DFT results

r2SCAN+rVV10 run on substrate-free HfO2 film 4 cation layers thick, cut parallel to the (111) plane of the non-polar Pbcn crystal, indexed on a 4.9 × 5.7 × 5.2 Å cell, bare (remark: not checked against measurements; it may have no barrier to the lower form; only metastable) finished: cation layer 1–2 spacing (surface layer = 1, avg. of both sides) = 3.017 Å, cation layer 2–3 spacing (surface layer = 1, avg. of both sides) = 3.036 Å